At the r2SCAN0 level, PdPtF6 (R-3) shows a calculated bandgap of 4.6 eV.